Calculated properties

We ran r2SCAN on the (111) surface of ZrAs (Fm-3m) (ending in half a plane of Zr over As) and found that its surface formation energy is 1.70 J m-2.